First-principles data

(1 1 1)-oriented Zr$_4$N surface in P2/m | r2SCAN meta-GGA | work function: 3.19 eV
(1 1 1)-oriented Bi$_5$Fe$_2$O$_{12}$ surface in C2/m | r2SCAN meta-GGA | work function: 4.86 eV
Heusler ScPd2Al in Fm-3m, (110) surface | r2SCAN meta-GGA | work function: 4.01 eV
(1 3 1)-oriented Sc$_6$SiS$_5$ surface in C2/m | r2SCAN meta-GGA | work function: 2.98 eV